With r2SCAN, we obtain for cubic Hf2Rh3IrZn2 (space group Pn-3m, #224) a computed band gap of 0.00 eV. With HSE06+D3, we obtain for monoclinic CdTiSiO5 (space group C2/c, #15) a computed band gap of 4.30 eV.